orthorhombic ordered Sc₀.₅In₀.₅N (Pmmm) by r²SCAN => E_f -1.06 eV/atom
Ag3BiSe4 (P-43m) by PET-OMAD-S (machine-learned potential) => E_f -0.03 eV/atom
tetragonal Al₅Ti₃ (P4/mmm) by GGA-PBEsol => E_f -0.30 eV/atom
orthorhombic PdIrSi₂ (Pmc2₁) by r²SCAN => E_f -0.67 eV/atom
orthorhombic ordered RbCuTe₀.₅Se₀.₅ (Amm2) by r²SCAN => E_f -0.75 eV/atom
triclinic GaPSSe₃ (P1) by GGA-PBEsol => E_f -0.31 eV/atom
CdZn3S2Se2 (Pm) by GGA-PBEsol => E_f -0.70 eV/atom
KNO2 (Cm) by LDA => E_f -1.29 eV/atom; vs measured: formation enthalpy -370.2 kJ/mol (monoclinic, 298 K)
Mg3Mn2HgSe6 (P3m1) by r²SCAN+rVV10 (remark: not the ground state) => E_f -1.05 eV/atom
monoclinic BiSc₆Sb₂S₃ (C2/m) by HSE06 => E_f -1.47 eV/atom
rhombohedral AgLiTeBr₆ (R3) by r²SCAN+D3(BJ) => E_f -0.90 eV/atom
tetragonal La₂AsTe (P4/mmm) by r²SCAN+D3(BJ) => E_f -1.84 eV/atom